ScGaO3 (R32) (R32 ordered phase, 75% dissimilar pairs) was studied in PBEsol, where its density equals 5.059 g/cm³ and its mean distance to the nearest neighbour equals 1.994 Å.

Pb2SnTiO6 (P4/mmm) was studied in PBEsol+U, where its mean electron mass equals 0.30 electron masses.

Within MACE-MPA-0 (machine-learned potential), Ba2NdIn (Fm-3m) is found to have an energy of formation of 0.02 eV per atom.

Within PBEsol, MnFePdNi5 (P4/mmm) (-1.6% biaxial strain in the (100) plane) is found to have a net moment of 1.22 μB per atom.